rhombohedral TmOCl [R-3m] | vdW-DF-cx (remark: 4f moments left out) | net magnetization 0.00 μB/atom
Sr2Cd2I [P63/mmc] | r²SCAN+rVV10 | net magnetization 0.00 μB/atom
Rb3SbTe4 [I-43m] | r²SCAN+rVV10 | net magnetization 0.00 μB/atom
NH4InBr2 [Pmm2] | r²SCAN+rVV10 | net magnetization 0.00 μB/atom
Mg2Ir3As [P63/mmc] | PBEsol | net magnetization 0.00 μB/atom
cubic PtGeTe [P213] | r²SCAN+D4 | net magnetization 0.00 μB/atom
trigonal Ca2H3 [P-3m1] | r²SCAN+rVV10 | net magnetization 0.10 μB/atom
PrPd5Al2 [I4/mmm] | r2SCAN (remark: 4f moments left out) | net magnetization 0.00 μB/atom